First-principles data

crystal; case; theory; remark; result
Co + Rh system (two neutral atoms in free space); pair potential normalized to the Coulomb repulsion of the bare nuclei, lowest electronic state obtained; scalar-relativistic r2SCAN; not checked against measurements; "ratio of the interatomic potential to the unscreened nuclear Coulomb repulsion at 0.7 Å 0.0219; ratio of the interatomic potential to the unscreened nuclear Coulomb repulsion at 0.8 Å 0.0142"
Hg + Tl system (two neutral atoms in free space); pair potential normalized to the Coulomb repulsion of the bare nuclei, lowest electronic state obtained; scalar-relativistic r2SCAN; "not checked against measurements; lacks spin-orbit coupling, which matters here"; "ratio of the interatomic potential to the unscreened nuclear Coulomb repulsion at 1.2 Å 0.00222; ratio of the interatomic potential to the unscreened nuclear Coulomb repulsion at 1.3 Å 0.00160; ratio of the interatomic potential to the unscreened nuclear Coulomb repulsion at 1.4 Å 0.00113; ratio of the interatomic potential to the unscreened nuclear Coulomb repulsion at 1.5 Å 0.000805; ratio of the interatomic potential to the unscreened nuclear Coulomb repulsion at 1.6 Å 0.000564; ratio of the interatomic potential to the unscreened nuclear Coulomb repulsion at 1.8 Å 0.000269"
an isolated pair of neutral Kr and Au atoms; lowest electronic state found, the interaction energy over the bare nuclei's repulsion; scalar-relativistic r2SCAN; not checked against measurements; "ratio of the interatomic potential to the unscreened nuclear Coulomb repulsion at 0.8 Å 0.0123; ratio of the interatomic potential to the unscreened nuclear Coulomb repulsion at 0.9 Å 0.00848; ratio of the interatomic potential to the unscreened nuclear Coulomb repulsion at 1 Å 0.00586; ratio of the interatomic potential to the unscreened nuclear Coulomb repulsion at 1.1 Å 0.00407; ratio of the interatomic potential to the unscreened nuclear Coulomb repulsion at 1.2 Å 0.00285; ratio of the interatomic potential to the unscreened nuclear Coulomb repulsion at 1.3 Å 0.00201"
Y + Nb system (two neutral atoms in free space); pair potential normalized to the Coulomb repulsion of the bare nuclei, lowest electronic state obtained; scalar-relativistic r2SCAN; not checked against measurements; "ratio of the interatomic potential to the unscreened nuclear Coulomb repulsion at 0.3 Å 0.128; ratio of the interatomic potential to the unscreened nuclear Coulomb repulsion at 0.4 Å 0.0811; ratio of the interatomic potential to the unscreened nuclear Coulomb repulsion at 0.45 Å 0.0653; ratio of the interatomic potential to the unscreened nuclear Coulomb repulsion at 0.5 Å 0.0518; ratio of the interatomic potential to the unscreened nuclear Coulomb repulsion at 0.6 Å 0.0342; ratio of the interatomic potential to the unscreened nuclear Coulomb repulsion at 0.7 Å 0.0239"
Li + O system (two neutral atoms in free space); pair potential normalized to the Coulomb repulsion of the bare nuclei, lowest electronic state obtained; scalar-relativistic r2SCAN; not checked against measurements; "ratio of the interatomic potential to the unscreened nuclear Coulomb repulsion at 0.6 Å 0.0698; ratio of the interatomic potential to the unscreened nuclear Coulomb repulsion at 0.7 Å 0.0534; ratio of the interatomic potential to the unscreened nuclear Coulomb repulsion at 0.8 Å 0.0380; ratio of the interatomic potential to the unscreened nuclear Coulomb repulsion at 0.9 Å 0.0233; ratio of the interatomic potential to the unscreened nuclear Coulomb repulsion at 1 Å 0.0113; ratio of the interatomic potential to the unscreened nuclear Coulomb repulsion at 1.1 Å 0.00216"
Cl + Tc system (two neutral atoms in free space); pair potential normalized to the Coulomb repulsion of the bare nuclei, lowest electronic state obtained; scalar-relativistic r2SCAN; "not checked against measurements; r2SCAN's free Tc atom has a configuration that isn't the lowest in CCSD(T)"; "ratio of the interatomic potential to the unscreened nuclear Coulomb repulsion at 1.5 Å 0.00130; ratio of the interatomic potential to the unscreened nuclear Coulomb repulsion at 1.6 Å 0.000636; ratio of the interatomic potential to the unscreened nuclear Coulomb repulsion at 1.8 Å -0.000203; ratio of the interatomic potential to the unscreened nuclear Coulomb repulsion at 2 Å -0.000613"
an isolated pair of neutral Y and Rh atoms; lowest electronic state found, the interaction energy over the bare nuclei's repulsion; scalar-relativistic r2SCAN; not checked against measurements; "ratio of the interatomic potential to the unscreened nuclear Coulomb repulsion at 1.3 Å 0.00194; ratio of the interatomic potential to the unscreened nuclear Coulomb repulsion at 1.4 Å 0.00114; ratio of the interatomic potential to the unscreened nuclear Coulomb repulsion at 1.5 Å 0.000587; ratio of the interatomic potential to the unscreened nuclear Coulomb repulsion at 1.6 Å 0.000207; ratio of the interatomic potential to the unscreened nuclear Coulomb repulsion at 1.8 Å -0.000215; ratio of the interatomic potential to the unscreened nuclear Coulomb repulsion at 2 Å -0.000384"
Ag + Te system (two neutral atoms in free space); pair potential normalized to the Coulomb repulsion of the bare nuclei, lowest electronic state obtained; scalar-relativistic r2SCAN; not checked against measurements; "ratio of the interatomic potential to the unscreened nuclear Coulomb repulsion at 0.35 Å 0.0908; ratio of the interatomic potential to the unscreened nuclear Coulomb repulsion at 0.4 Å 0.0720; ratio of the interatomic potential to the unscreened nuclear Coulomb repulsion at 0.45 Å 0.0587; ratio of the interatomic potential to the unscreened nuclear Coulomb repulsion at 0.5 Å 0.0486; ratio of the interatomic potential to the unscreened nuclear Coulomb repulsion at 0.6 Å 0.0332; ratio of the interatomic potential to the unscreened nuclear Coulomb repulsion at 0.7 Å 0.0223"